DFT results

When gaseous MnBr(CO)5⁺ (doublet, cation of: bromopentacarbonylmanganese) is calculated with ωB97X-D3(BJ) (remark: a ground state's spin is unsure), the largest ∠C–Mn–C is 174 degrees.